First-principles data

* tetragonal BaTiO3 (P4mm): the study of doping limits (r²SCAN, against HSE06's band edges) p-type dopability limit above the valence band edge 0.86 eV, n-type Fermi-level limit below E_C -0.92 eV
* As1 Nd1 O1 Zn1 (R-3m, #166): the study of doping limits (r²SCAN, against HSE06's band edges) p-type dopability limit above the valence band edge -0.99 eV, n-type Fermi-level limit below E_C 0.59 eV
* Hf1 N2 Zn1 (P3m1, #156): the study of doping limits (r²SCAN, against HSE06's band edges) p-type dopability limit above the valence band edge 1.22 eV, n-type Fermi-level limit below E_C 1.11 eV
* Ca1 Mg1 Se2 (R-3m, #166): the study of doping limits (r²SCAN, against HSE06's band edges) p-type dopability limit above the valence band edge -0.26 eV, n-type Fermi-level limit below E_C 0.43 eV
* Al3 Li3 Se4 Si1 Te4 (P2, #3): the study of doping limits (r²SCAN+rVV10, against HSE06's band edges) p-type dopability limit above the valence band edge 1.00 eV, n-type Fermi-level limit below E_C 1.34 eV, lesser of the p-type doping limit above E_V and the n-type doping limit below E_C 1.00 eV
* CuPSe2 (P21/c): the study of doping limits (r²SCAN+rVV10, against HSE06's band edges) p-type dopability limit above the valence band edge -1.18 eV, n-type Fermi-level limit below E_C 0.38 eV
* B2 O11 Sn4 (P2, #3): the study of doping limits (r²SCAN, against HSE06's band edges) p-type dopability limit above the valence band edge 1.06 eV
* Ge1 O2 (I41/amd, #141): the study of doping limits (r²SCAN, against HSE06's band edges) p-type dopability limit above the valence band edge 1.44 eV, n-type Fermi-level limit below E_C -0.81 eV
* skutterudite Co2Ge3S3 (R-3): the study of doping limits (r²SCAN, against HSE06's band edges) p-type dopability limit above the valence band edge -0.98 eV, n-type Fermi-level limit below E_C 0.19 eV
* As1 Ca1 Ga1 O4 Sr2 Zn1 (P4/nmm, #129): the study of doping limits (r²SCAN, against HSE06's band edges) p-type dopability limit above the valence band edge -0.81 eV, n-type Fermi-level limit below E_C 0.82 eV
* rocksaline MgMoN2: the study of doping limits (r²SCAN, against HSE06's band edges) p-type dopability limit above the valence band edge -1.24 eV, n-type Fermi-level limit below E_C 0.13 eV
* Ga3 Mg1 P5 Sn1 (P1, #1): the study of doping limits (r²SCAN, against HSE06's band edges) p-type dopability limit above the valence band edge 0.80 eV, n-type Fermi-level limit below E_C 0.86 eV, lesser of the p-type doping limit above E_V and the n-type doping limit below E_C 0.80 eV
* ordered In0.25Ga0.75Sb0.75As0.25 (P63mc, #186): the study of doping limits (r²SCAN+rVV10, against HSE06's band edges) p-type dopability limit above the valence band edge -0.86 eV, n-type Fermi-level limit below E_C -0.57 eV
* Cs3TiS3 (Cmce): the study of doping limits (r²SCAN, against HSE06's band edges) p-type dopability limit above the valence band edge -0.78 eV
* Mg24 O32 Pb1 Zn7 (Pm-3m, #221): the study of doping limits (r²SCAN, against HSE06's band edges) p-type dopability limit above the valence band edge -0.59 eV, n-type Fermi-level limit below E_C 3.75 eV
* Ca2 La2 Ni1 O8 (P21/c, #14): the study of doping limits (r²SCAN, against HSE06's band edges) p-type dopability limit above the valence band edge 0.98 eV
* Ca1 Ge1 Sr1 (Pnma, #62): the study of doping limits (r²SCAN+rVV10, against HSE06's band edges) p-type dopability limit above the valence band edge -0.57 eV, n-type Fermi-level limit below E_C -0.66 eV
* Bi1 O6 Sb1 W1 (C2, #5): the study of doping limits (r²SCAN, against HSE06's band edges) p-type dopability limit above the valence band edge 1.54 eV, n-type Fermi-level limit below E_C 0.23 eV
* Mg12SbTe10I (P-42m): the study of doping limits (r²SCAN+rVV10, against HSE06's band edges) p-type dopability limit above the valence band edge 1.28 eV, n-type Fermi-level limit below E_C 0.99 eV, lesser of the p-type doping limit above E_V and the n-type doping limit below E_C 0.99 eV
* Al3 S1 Te2 (Cm, #8): the study of doping limits (r²SCAN+rVV10, against HSE06's band edges) p-type dopability limit above the valence band edge -0.41 eV
* Ac2ZnO4 (P42/ncm): the study of doping limits (r²SCAN, against HSE06's band edges) p-type dopability limit above the valence band edge -0.20 eV
* ordered AuGa0.5Al0.5O2 (P-3m1, #164): the study of doping limits (r²SCAN, against HSE06's band edges) p-type dopability limit above the valence band edge -1.45 eV, n-type Fermi-level limit below E_C 0.72 eV
* ordered In0.5Al0.5P (I-42d, #122): the study of doping limits (r²SCAN, against HSE06's band edges) p-type dopability limit above the valence band edge -0.11 eV, n-type Fermi-level limit below E_C -0.37 eV, max(n-type doping limit below CBM, p-type doping limit above VBM) -0.11 eV
* GaAl3Te4 (P3m1): the study of doping limits (r²SCAN+rVV10, against HSE06's band edges) p-type dopability limit above the valence band edge -0.51 eV
* Cd1 O6 Sb2 (P321, #150): the study of doping limits (r²SCAN+rVV10, against HSE06's band edges) p-type dopability limit above the valence band edge 1.72 eV, n-type Fermi-level limit below E_C -1.43 eV
* Cs1 Cu1 Hf1 Se3 (Cmcm, #63): the study of doping limits (r²SCAN, against HSE06's band edges) p-type dopability limit above the valence band edge -0.54 eV, n-type Fermi-level limit below E_C 0.32 eV
* Cu1 Ge2 N3 (Cmc21, #36): the study of doping limits (r²SCAN, against HSE06's band edges) p-type dopability limit above the valence band edge -0.12 eV, n-type Fermi-level limit below E_C 0.24 eV
* Be1 Si4 Te1 (P3m1, #156): the study of doping limits (r²SCAN+rVV10, against HSE06's band edges) p-type dopability limit above the valence band edge -0.45 eV, n-type Fermi-level limit below E_C -0.08 eV
* Na1 O2 Sb1 (C2/c, #15): the study of doping limits (r²SCAN, against HSE06's band edges) p-type dopability limit above the valence band edge 0.87 eV, n-type Fermi-level limit below E_C 0.18 eV, lesser of the p-type doping limit above E_V and the n-type doping limit below E_C 0.18 eV
* Ga1 Ge1 Li1 Se4 (I-4, #82): the study of doping limits (r²SCAN+rVV10, against HSE06's band edges) p-type dopability limit above the valence band edge 0.73 eV, n-type Fermi-level limit below E_C 0.93 eV, lesser of the p-type doping limit above E_V and the n-type doping limit below E_C 0.73 eV
* Cu1 P3 (I-42d, #122): the study of doping limits (r²SCAN, against HSE06's band edges) p-type dopability limit above the valence band edge -0.72 eV, n-type Fermi-level limit below E_C -0.17 eV
* ordered CdTe0.5S0.5 (R3m, #160): the study of doping limits (r²SCAN+rVV10, against HSE06's band edges) p-type dopability limit above the valence band edge -0.46 eV, n-type Fermi-level limit below E_C -0.74 eV